{"formula": "Ta4N5", "sg": "I4/m", "case": "neutral N interstitial, 36-atom cell", "xc": "r²SCAN", "maximum host-atom displacement Δr_max [angstrom]": 0.715}
{"formula": "L12 Au₃Ag", "case": "palladium substitutional on silver (Pd_Ag), 1 in 8", "xc": "GGA-PBEsol", "unit-cell edge length a [angstrom]": 4.068, "⟨dNN⟩ (dopant site, 12-fold coordination) [angstrom]": 2.863, "relative change in volume per atom [%]": -0.418}